First-principles data

* Cl-for-Si substitution at the Si-terminated NiSi₂(111)/Ta-terminated TaN(0001) (WC-type) CSL interface, most stable site, solute coverage 1 atom per 0.88 nm², 7:12 coincidence cell, 10.9° rotation, TaN strained -1% and -1%: r²SCAN (remark: an idealized interface, with no sites tried inside the TaN) shortest Cl–Ni interatomic distance involving the solute 2.21 Å, shortest Cl–Ta interatomic distance involving the solute 2.35 Å, shortest Cl–Si interatomic distance involving the solute 2.87 Å, Bader charge on the Cl solute atom -0.80 e, Voronoi atomic volume of segregated Cl 15.5 Å³
* wurtzite GaN (space group P63mc), B on Ga's site next to a vacancy of N, net spin 1 μB at charge +2 and 0 μB at charge +1, in a metastable form at charge +1: HSE06 + one-dimensional multiphonon theory (remark: one charge is never the lowest (negative U); such values missed their lab check badly, and real capture can be far faster) σp (direct multiphonon, 300 K, q = +1) 7.1e-18 cm², σp (direct multiphonon, 150 K, q = +1) 1.5e-18 cm², σp (direct multiphonon, 450 K, q = +1) 1.3e-17 cm², direct multiphonon rate coefficient for hole capture at T = 300 K into the defect with initial charge q = +1 7.1e-11 cm³/s, apparent activation energy Eσ for hole capture at charge +1, from the cross-section near 300 K 0.05 eV
* SiHCl₂ adsorbed on the Cl-precovered (8.1 nm⁻²), Si-terminated (112) surface of tetragonal MoSi₂, 1.24 nm² of surface per periodic cell: rev-vdW-DF2 (remark: this method missed its lab check on clean surfaces; the surface itself rearranges; the layer rearranges into a lower form than its reference; an adsorbed state may be short-lived; the layer has a lower arrangement that the search missed; may include a further rebuilding of the surface) ΔE_ads relative to the clean surface (positive = weaker adsorption) 1.69 eV
* free-standing (101) slab of tetragonal (P42/nmc) ZrO₂ with 6 cation layers, Miller indices w.r.t. a = 3.6, b = 3.6, c = 5.2 Å, 1 by 2 supercell, clean, 1 V_O and 2 La_Zr per 91 Å², subsurface dopants (cation layer 2): r2SCAN+rVV10 (remark: not checked against measurements) reaction energy for La doping that consumes hexagonal La₂O₃ and yields monoclinic ZrO₂ -0.336 eV per La, Δ(E_vac,near − E_vac,far) on doping (faces near to and far from the dopants) -0.85 eV
* β-ZrF₄(100) surface, ligand transfer F* + Al(CH3)3 → CH3* + AlF(CH3)2, which hands CH3 to a top Zr atom (originally bonded to 6 F; already with 1 CH3 in place of as many F), simulation cell with a 1.54 nm² cross-section parallel to the surface: HSE06-D3(BJ)//r2SCAN+rVV10 (remark: not checked against measurements) ΔE of the deepest bound state found vs. the separated reactants -1.31 eV
* a-InGaO (In:Ga = 2:1), In atom (bonded to 5 O; to 6 O without the defect; 2.64 Å from the defect) at an O vacancy (charge 0; the missing O was bonded to 2 In and 1 Ga; nearest metals Ga at 1.6 Å, In at 1.9 Å, In at 2.6 Å, Ga at 3.1 Å and In at 3.6 Å): r²SCAN (remark: such values missed their lab check, which had only other elements; a learned potential made the glass) ¹¹⁵In NMR quadrupolar coupling parameter C_Q 242 MHz, EFG tensor asymmetry 0.27
* ferroelectric orthorhombic HfO₂, nearest-neighbor F_O–Mg_Hf pair, charge 0, spin 1/2, on the O site with 3 Hf at a mean 2.10 Å, about C1 symmetry, nucleus: Mg with 6 O at 2.08 to 2.30 Å and 1 F at 2.33 Å, part of the defect, 2.1 Å from the atom with the most spin: HSE (remark: this charge is never the stable one; the electron may be partly the host's own; the isotropic part lacks core polarization) smallest-magnitude principal value of the ²⁵Mg hyperfine tensor 2.39 MHz, principal value of A(²⁵Mg) with the second-largest magnitude 3.10 MHz, ²⁵Mg HFC principal component Aii (largest in magnitude) 3.12 MHz
* homogeneous gas reaction in which IrCl₃ oxidatively adds HI to afford IrHCl₃I: ωB97M-V//ωB97X-D3(BJ) (remark: this method missed its lab check on activation energies; strong spin-orbit coupling is left out) enthalpy of activation at 298 K (triplet pathway, from separated reactants) -33.9 kJ/mol
* amorphous phase of In-Ga-Zn-O with 2:1:1 cation stoichiometry, In atom (bonded to 6 O at 2.07 to 2.23 Å) (the lower in coupling of 2 such), defect-free quenched configuration #8: r²SCAN (remark: such values missed their lab check, which had only other elements; a learned potential made the glass) ¹¹⁵In NMR quadrupolar coupling parameter C_Q -150 MHz, EFG tensor asymmetry 0.74
* bixbyite In₂O₃, nearest-neighbor Mg_In–Zr_In pair, charge +1, spin 1/2, on the In site with 6 O at a mean 2.18 Å and the In site with 6 O at a mean 2.19 Å, about C1 symmetry, nucleus: In with 5 O at 2.09 to 2.19 Å, 2.58 Å from the atom with the most spin: HSE CQ(¹¹⁵In) 147 MHz, asymmetry parameter of the electric-field-gradient (EFG) tensor 0.58, Voronoi spin population of the atom -0.005 electrons, PAW-sphere s spin population of the atom -0.009 electrons, Np↑ − Np↓ in the atom's PAW sphere -0.008 electrons, integrated d spin density inside the atomic PAW sphere 0.007 electrons
* diffusion of B along the Σ11 (113)[1-10] symmetric tilt GB in fcc Cu: GGA-PBEsol (remark: the same calculation in r2SCAN missed its lab check) interstitial B Em ∥ [1-10] 1.75 eV, interstitial B Em ∥ [33-2] 1.75 eV
* single Pd-for-Pt substitution 1.0 Å under the terminating Si plane of PtSi(011), axis convention b < a < c: BEEF-vdW on rescaled rev-vdW-DF2 geometries (remark: the same calculation in rev-vdW-DF2 missed its lab check on pure metals) formation energy of substitutional Pd on the Pt site (referenced to the elemental solids) 0.30 eV, energy of segregation from the corresponding site 4.0 Å deep to this site (negative if favorable) 0.08 eV
* cleavage of CH₃CCHC(CH₃)O* into CH₃C(O)CHCCH₂* and H* on Al/Cu-terminated η2-CuAl(001) (setting with b shortest and a longest): harmonic transition-state theory on optB88-vdW//rev-vdW-DF2 (remark: the same calculation in rev-vdW-DF2 missed its lab check on barriers) log₁₀ of the forward rate constant kf (s⁻¹) at 200 °C 8.3, log₁₀ of the forward rate constant kf (s⁻¹) at 300 °C 9.1, log₁₀ of the forward rate constant kf (s⁻¹) at 400 °C 9.7, base-10 logarithm of the per-site reverse rate constant in s⁻¹ at 300 °C and unit coverages 7.4
* zinc-blende GaAs (space group F-43m), Y on Ga's site, neutral: r2SCAN + T-matrix (remark: not checked against measurements) lowest resonant phonon-scattering frequency, sharp or broad, from the scattering phase shifts 1.5 THz
* hafnon (HfSiO₄), nearest-neighbor F_O–N_O pair, charge -1, spin 1/2, about Cs symmetry, nucleus: O with 1 Si at 1.66 Å and 2 Hf at 2.14 Å, 2.7 Å from the atom with the most spin: HSE (remark: this charge is never the stable one) Np↑ − Np↓ in the atom's PAW sphere 0.049 electrons
* NbP (niobium phosphide) (space group I4₁md), free-standing 1.21 nm diameter [100] nanowire, 24-atom Nb₁₂P₁₂ repeat unit: RPBE on rescaled r2SCAN geometries (remark: functionals differ widely on its moments; another spin state competes) N(EF) 0.519 states/(eV atom)